amorphous InZnO_x (In/Zn = 1/5), O atom (bonded to 4 Zn; 3.32 Å from the defect) at an O vacancy (charge 0; the missing O was bonded to 2 In and 2 Zn; nearest metals In at 1.7 Å, Zn at 1.9 Å, Zn at 2.1 Å, In at 2.9 Å and Zn at 3.2 Å); LAK on r²SCAN geometries (remark: such values missed their lab check; a learned potential made the glass; it may ionize in a larger cell); ¹⁷O C_Q -1.41 MHz
amorphous ZrO<sub>2</sub> with one added Rh atom, E<sub>F</sub> = E<sub>g</sub>/2 above the VBM; HSE06 on r²SCAN geometries (remark: not checked against measurements; a learned potential made the glass); thermodynamically stable charge state 2 e
V_O in amorphous In-Sn-Zn-O (In:Sn:Zn = 3:1:2 at. ratio); HSE06 hybrid DFT (remark: a learned potential made the glass; probably too shallow; leaves out levels buried in the valence band; some of its traps are shallow in r2SCAN, and may ionise in a larger cell); inter-site standard deviation of the occupied defect-state Kohn-Sham eigenvalue, charge 0 0.41 eV
single F atom inserted into amorphous Ru<sub>70</sub>Ta<sub>30</sub>, zero-point energy omitted, average of the model structures; r2SCAN meta-GGA (remark: not checked against measurements; the glass itself settled at a site, which makes this unsure; a most stable site has a host atom moved to another place, and a lower one may have been missed; an unconverged hop may be higher; for H in metallic glasses such barriers are mostly above the measured ones; a learned potential made the glass); activation energy of the diffusion coefficient 2.02 eV